First-principles data

Formula  Space group  System  Theory  Result
TiZrHf₂O₈  #111  +0.8% [100] uniaxial strain  DFT (PBE)  total energy per atom referenced to zero strain 0.590 meV per atom; uniaxial stress (tension positive) 2.126 GPa
Ti4AlGeC2  P-6m2  -1.2% biaxial strain in the (0001) plane  PET-OMat-S (machine-learned potential)  total energy per atom referenced to zero strain 4.330 meV per atom; average of the two in-plane principal stresses (tension taken as positive) -4.324 GPa
TiNbN2  P4/mmm  -1.6% uniaxial strain along [001]  SCAN  total energy per atom referenced to zero strain 4.663 meV per atom; uniaxial stress (tension positive) -10.40 GPa
FeNiSi2  P21  +3% uniaxial strain along [100]  DFT (PBE)  total energy per atom referenced to zero strain 7.663 meV per atom; uniaxial stress (tension positive) 7.195 GPa
Nb₅C₂N₃  #166  +2.4% biaxial (0001) strain at constant perpendicular cell length  SevenNet-l3i5 (machine-learned potential)  total energy per atom referenced to zero strain 23.17 meV per atom; average of the two in-plane principal stresses (tension taken as positive) 13.25 GPa
Hg6ZnSeTe6  R3m  +2% uniaxial strain along [0001], other dimensions held  DFT (PBEsol)  total energy per atom referenced to zero strain 2.929 meV per atom; uniaxial stress (tension positive) 1.446 GPa
rhombohedral Sb  -  -2.4% [0001] uniaxial strain  DFT (PBEsol)  total energy per atom referenced to zero strain 2.580 meV per atom; uniaxial stress (tension positive) -1.075 GPa
ZrWO5  Pm  +1% biaxial strain in the (001) plane  PET-MAD-S 1.6 (machine-learned potential)  total energy per atom referenced to zero strain 2.250 meV per atom; average of the two in-plane principal stresses (tension taken as positive) 2.619 GPa